Calculated properties

1. Ta3AlB8 [No. 191], (0001) surface plane: r²SCAN surface energy 1.13 J/m²
2. HfPtAu [No. 129], (001) surface plane: r²SCAN surface energy 1.75 J/m²
3. ScHf [P-6m2], (11-22) surface: r²SCAN surface energy 1.80 J/m²
4. thortveitite-type indium germanate, (110) surface plane: r²SCAN surface energy 0.97 J/m²
5. Sr2Au3In4 [P-62m], (11-20) surface: r²SCAN surface energy 0.82 J/m²
6. AgCd2InS4 [Cm], (001) surface: r2SCAN+rVV10 surface energy 0.53 J/m²
7. MgNiP [No. 62], (101) surface plane, NM calculation: r²SCAN surface energy 1.07 J/m²
8. Cd4OS3 [No. 31], (120) surface plane: r²SCAN surface energy 0.47 J/m²